Simulation summary

DFT (r2SCAN) gives antiperovskite CCo3Sn in Pm-3m, #221 an interband contribution to ε2 at 3 eV of 10 and an interband contribution to ε2 at 5 eV of 18.

r²SCAN+rVV10 predicts that LaRhSb in P63/mmc has an interband contribution to ε2 at 3 eV of 9.5 and an interband contribution to ε2 at 5 eV of 8.0.

DFT (r2SCAN) predicts that GaMg8Pd2 in Cm, #8 has an interband contribution to ε2 at 3 eV of 7.0 and an interband contribution to ε2 at 5 eV of 2.6.

DFT (r2SCAN) gives Ca3PdAg2 in P4/mmm an interband contribution to ε2 at 0.5 eV of 32, an interband contribution to ε2 at 0.75 eV of 16, an interband contribution to ε2 at 1 eV of 28, an interband contribution to ε2 at 1.25 eV of 22, an interband contribution to ε2 at 1.5 eV of 14 and an interband contribution to ε2 at 2 eV of 6.8.